With harmonic transition-state theory on optB88-vdW//rev-vdW-DF2, we obtain for the reaction Si2* → 2 Si* on Ni-terminated δ-Ni2Si(100) (axes b < a < c) (remark: the same calculation in rev-vdW-DF2 missed its lab check on barriers; the saddle has no imaginary mode on a rigid slab) a log₁₀ of the forward rate constant kf (s⁻¹) at 200 °C of 9.2, a log₁₀ of the forward rate constant kf (s⁻¹) at 300 °C of 9.8 and a log₁₀ of the forward rate constant kf (s⁻¹) at 400 °C of 10.3.

Calculations on formation of cyclo[C(CHC)CCCHCHCH]* and H* from cyclo[C(CHC)CHCCHCHCH]* on the Ru(0001) facet with harmonic transition-state theory on RPBE//rev-vdW-DF2 yield a log₁₀ of the forward rate constant kf (s⁻¹) at 200 °C of 9.3, a log₁₀ of the forward rate constant kf (s⁻¹) at 300 °C of 10.1, a log₁₀ of the forward rate constant kf (s⁻¹) at 400 °C of 10.7 and a base-10 logarithm of the per-site reverse rate constant in s⁻¹ at 300 °C and unit coverages of 6.8.

With harmonic transition-state theory on rev-vdW-DF2, we obtain for the reaction MoO2(NH)Cl* → MoO2(NH)* + Cl* on Mo/N-terminated β-Mo2N(001) (remark: this method missed its lab check on barriers; the program warned about an electronic state) a log₁₀ of the forward rate constant kf (s⁻¹) at 200 °C of 10.7, a log₁₀ of the forward rate constant kf (s⁻¹) at 300 °C of 11.1, a log₁₀ of the forward rate constant kf (s⁻¹) at 400 °C of 11.4 and a base-10 logarithm of the per-site reverse rate constant in s⁻¹ at 300 °C and unit coverages of 11.4.

Calculations on the surface reaction SiH4_ads → SiH3_ads + H_ads on CoSi(100), Co/Si termination with harmonic transition-state theory on RPBE//rev-vdW-DF2 (remark: the saddle has no imaginary mode on a rigid slab; it probably has a faster way to split; the saddle is mainly another motion than the bond's breaking) yield a log₁₀ of the forward rate constant kf (s⁻¹) at 200 °C of 11.7, a log₁₀ of the forward rate constant kf (s⁻¹) at 300 °C of 11.9, a log₁₀ of the forward rate constant kf (s⁻¹) at 400 °C of 12.0, a base-10 logarithm of the per-site reverse rate constant in s⁻¹ at 300 °C and unit coverages of 9.7 and a log10 γ at 300 °C, γ = reaction probability per gas-surface collision of -0.2.

With harmonic transition-state theory on RPBE//rev-vdW-DF2, we obtain for the surface reaction EtCpH(ads) → EtCp(ads) + H(ads) on Co(0001) (EtCpH: 1-ethylcyclopentadiene) (remark: the reactant is unbound in this method, so this means little) a log₁₀ of the forward rate constant kf (s⁻¹) at 200 °C of 11.4, a log₁₀ of the forward rate constant kf (s⁻¹) at 300 °C of 11.7 and a log₁₀ of the forward rate constant kf (s⁻¹) at 400 °C of 12.0.

Calculations on the reaction SiCl3OCH(CH3)2* → SiCl2OCH(CH3)2* + Cl* on Si/Ti-terminated C54-TiSi2(131) (axes a < b < c) with harmonic transition-state theory on r²SCAN+rVV10//rev-vdW-DF2 (remark: the same calculation in rev-vdW-DF2 missed its lab check on barriers) yield a log₁₀ of the forward rate constant kf (s⁻¹) at 200 °C of 10.6, a log₁₀ of the forward rate constant kf (s⁻¹) at 300 °C of 10.9, a log₁₀ of the forward rate constant kf (s⁻¹) at 400 °C of 11.2, a base-10 logarithm of the per-site reverse rate constant in s⁻¹ at 300 °C and unit coverages of -9.4 and a log10 γ at 300 °C, γ = reaction probability per gas-surface collision of 0.0.

Calculations on the reaction NiCp(NO)* + O* → Ni(cyclo[CCHCHCHCH])(NO)* + OH* on Ni(111) with harmonic transition-state theory on optB88-vdW//rev-vdW-DF2 (remark: the same calculation in rev-vdW-DF2 missed its lab check on barriers) yield a log10 of the forward rate constant in site⁻¹ s⁻¹ at 200 °C and unit coverages of 0.7, a log10 of the forward rate constant in site⁻¹ s⁻¹ at 300 °C and unit coverages of 2.8 and a log10 of the forward rate constant in site⁻¹ s⁻¹ at 400 °C and unit coverages of 4.2.

Calculations on the reaction MeCpH* → (MeCp)* + H* on Sc/Si-terminated ScSi(010) (axes c < a < b) (MeCpH: 1-methylcyclopentadiene) with harmonic transition-state theory on rev-vdW-DF2 (remark: this method missed its lab check on barriers) yield a log₁₀ of the forward rate constant kf (s⁻¹) at 200 °C of 11.6, a log₁₀ of the forward rate constant kf (s⁻¹) at 300 °C of 11.9, a log₁₀ of the forward rate constant kf (s⁻¹) at 400 °C of 12.0, a base-10 logarithm of the per-site reverse rate constant in s⁻¹ at 300 °C and unit coverages of 1.7 and a log10 γ at 300 °C, γ = reaction probability per gas-surface collision of 0.0.